Computed values

r²SCAN predicts that La2Ru (Pnma) has an optical dielectric constant (real part, 633 nm) of 2.9 and an ε″(633 nm) of 22.
r²SCAN predicts that monoclinic InRuLa (C2/m) has an optical dielectric constant (real part, 633 nm) of 4.4 and an ε″(633 nm) of 18.